DFT results

formula	space group	case	method	remark	result
IrGa2	Cmcm	conduction-band electrons	HSE06 with spin–orbit coupling	-	thermoelectric power at 300 K and a carrier density of 1e+20 cm⁻³ 1 μV K⁻¹; thermoelectric power at 300 K and a carrier density of 1e+21 cm⁻³ 4 μV K⁻¹
Tb3ONSe2	C2/m	oxygen antisite on the selenium site (O_Se), 4i site at (0.21, 0, 0.15), under the growth conditions most favorable for the defect	r²SCAN with HSE06 band edges	-	formation energy at the VBM for charge state +1 1.40 eV; formation energy at the VBM for charge state 0 1.47 eV
HfTiAuIn	P4mm	-	r2SCAN	-	principal component of the electric field gradient at the gold site -24.4 ×10²¹ V/m²; Au quadrupolar asymmetry parameter η_Q 0.00; abs(C_Q) for Au 323 MHz; max. NQR freq. (Au) 161 MHz
Y6SeO12	R-3	hafnium dopant on an yttrium site (Hf_Y), host decomposition products as atomic reservoirs	r²SCAN with HSE06 band edges	further charges may be stable	defect formation energy at mid-gap 0.58 eV
Ca12Au6Al	Im-3	-	r2SCAN	-	principal component of the electric field gradient at the gold site 19.6 ×10²¹ V/m²; Au quadrupolar asymmetry parameter η_Q 0.46
1L-PbI2/As (0001) interface	-	-	r²SCAN+rVV10 with HSE06 band edges	this method failed a lab check: a barrier's change between two contacts, against spectra	barrier height Φ_Bn 0.068 eV
monoclinic HfO2	-	barium–carbon complex (Ba_Hf–C_O)	r2SCAN	the host may rearrange around Ba_Hf–C_O(+4); Ba_Hf–C_O(+4) may not be converged	charge-state transition level (4+/2+) referenced to the VBM 1.55 eV
Ba2OTe	P4/nmm	La on Ba's site, site 2a at 0.75 0.25 0, in the growth that favours it most	r²SCAN+rVV10 with HSE06 band edges	further charges may be stable	defect formation energy at mid-gap -1.22 eV
In0.3125Al0.6875As0.25Sb0.75/InAs0.4375P0.25Sb0.3125 on GaSb(001)	-	-	HSE06 with spin–orbit coupling	the electron barrier from the first layer into the second and hole barrier from the first layer into the second missed their lab checks	calculated band gap E_g of the second layer 0.230 eV
ScCoSn	P-62m	-	r²SCAN with spin–orbit coupling	-	MAE density 0.058 MJ/m³; magnetic anisotropy energy (MAE) 0.019 meV per magnetic atom
Zn2OsCl8	P-1	-	r²SCAN+rVV10 shifted to the HSE06 gap	-	principal refractive index at 589 nm (4° from a) 0.77; refractive index at 589 nm in a direction 11° from the b axis 2.08; refractive index n for 589 nm light polarised at 37° to the c axis 2.21
NaBa3Ir2O9	P63/mmc	-	r2SCAN	-	principal component of the electric field gradient at the iridium site -14.7 ×10²¹ V/m²; Ir quadrupolar asymmetry parameter η_Q 0.00
C6H10N3O6PZn	P-1	positive charge carriers (holes)	r²SCAN with spin–orbit coupling	The holes are so heavy that they may hop rather than move in bands, which the calculation assumes	maximum S²σ/τ at 300 K 2.5 ×10¹⁰ W/(m K² s); maximum S²σ/τ at 600 K 2.1 ×10¹⁰ W/(m K² s); maximum S²σ/τ at 900 K 1.8 ×10¹⁰ W/(m K² s)
Y2Fe3Co	R-3m	-	r²SCAN with spin–orbit coupling	-	MAE density 0.42 MJ/m³; magnetic anisotropy energy (MAE) 0.065 meV per magnetic atom; magnetic anisotropy field H_K 1.3 T; hardness parameter κ 0.90; upper bound on (BH)_max 132 kJ/m³
BaIn2O4	P21/m	chlorine dopant on an oxygen site (Cl_O), crystallographic site 2e at (0.04, 0.25, 0.69), synthesis conditions most favoring the defect	r²SCAN with HSE06 band edges	further charges may be stable	formation energy at the VBM for charge state +1 -1.02 eV; formation energy at the VBM for charge state 0 2.66 eV
Ag3SbSe4	I-42m	-	HSE06 with spin–orbit coupling	-	σ/τ at zero doping and T = 300 K 0.00020 ×10¹⁸ per Ω m s; σ/τ at zero doping and T = 600 K 0.045 ×10¹⁸ per Ω m s; σ/τ at zero doping and T = 900 K 0.34 ×10¹⁸ per Ω m s